Computed values

Crystal  Symmetry  System  Functional  Remark  Result
Ba2PbS3  P-3m1, No. 164  using the Ba2CaS3 cell parameters  SevenNet-0 (machine-learned potential)  -  shear modulus (Hill average) 21.36 GPa; Young's modulus (Hill average) 56.51 GPa; elastic constant C11 84.51 GPa; elastic constant C12 38.13 GPa; elastic constant C13 42.21 GPa; elastic constant C33 66.47 GPa
RuCu2Al3  P-3m1, No. 164  -  PET-OMat-S (machine-learned potential)  -  shear modulus (Hill average) 48.63 GPa; Young's modulus (Hill average) 131.1 GPa; elastic constant C11 249.3 GPa; elastic constant C12 110.7 GPa; elastic constant C13 78.92 GPa; elastic constant C33 257.3 GPa
WMn4  I4/m, No. 87  -  MACE-MPA-0 (machine-learned potential)  doubtful: it relaxed to a cell whose proportions differ from the given one's by over 8%  shear modulus (Hill average) 59.82 GPa; Young's modulus (Hill average) 156.7 GPa; elastic constant C11 232.7 GPa; elastic constant C12 82.25 GPa; elastic constant C13 115.7 GPa; elastic constant C33 153.7 GPa
ordered AlP0.625As0.375  Amm2, No. 38  using the Al8P5Sb3 cell parameters  PET-OMat-S (machine-learned potential)  -  shear modulus (Hill average) 41.87 GPa; Young's modulus (Hill average) 97.67 GPa; Poisson's ratio (Hill average) 0.167; longitudinal speed of sound in a polycrystal 6.373 km/s; transverse speed of sound in a polycrystal 4.031 km/s; elastic Debye temperature 457.8 K
CoAu5  P4/mmm, No. 123  -  MACE-MPA-0 (machine-learned potential)  -  shear modulus (Hill average) 25.65 GPa; Young's modulus (Hill average) 72.51 GPa; elastic constant C11 179.0 GPa; elastic constant C12 111.0 GPa; elastic constant C13 129.6 GPa; elastic constant C33 155.4 GPa
TiFe3PtNi  Amm2, No. 38  -  MACE-MPA-0 (machine-learned potential)  -  shear modulus (Hill average) 60.56 GPa; Young's modulus (Hill average) 162.7 GPa; Poisson's ratio (Hill average) 0.343; longitudinal speed of sound in a polycrystal 5.039 km/s; transverse speed of sound in a polycrystal 2.461 km/s; elastic Debye temperature 350.1 K
RuIr3Ni4Ge4  P3m1, No. 156  -  PET-OMat-S (machine-learned potential)  -  shear modulus (Hill average) 19.79 GPa; Young's modulus (Hill average) 57.03 GPa; elastic constant C11 268.5 GPa; elastic constant C12 226.3 GPa; elastic constant C13 112.2 GPa; elastic constant C33 156.9 GPa
Cd2SnS3  C2/m  C2/m order  MACE-MPA-0 (machine-learned potential)  -  shear modulus (Hill average) 20.78 GPa; Young's modulus (Hill average) 56.15 GPa; highest zone-centre vibration of the computed cell 240.3 cm⁻¹; energy relative to the Immm order -2.842 meV/atom; Poisson's ratio (Hill average) 0.351; longitudinal speed of sound in a polycrystal 4.079 km/s